Within r2SCAN+DMFT at 600 K, paramagnetic, CsCoO2 (Cmce) (double counting: following, kelvin: 600) is found to have a charge gap of the paramagnetic DMFT solution of 1.7 eV, a largest persistent on-site moment along one axis in the paramagnetic DMFT solution of 3.56 μB and a highest DMFT-calculated instantaneous local moment along the quantization axis of 3.61 μB.
the manganese palladium germanide MnPdGe (#189) was studied in r2SCAN+DMFT at 600 K with a fixed double counting, paramagnetic, where its charge gap of the paramagnetic DMFT solution equals 0.0 eV, its highest DMFT-calculated instantaneous local moment along the quantization axis equals 3.63 μB and its largest persistent on-site moment along one axis in the paramagnetic DMFT solution equals 3.47 μB.